DFT results

r²SCAN run on La₂Ni₂Cu₃ (C2/m, #12) finished: states at the Fermi level = 0.40 per eV per atom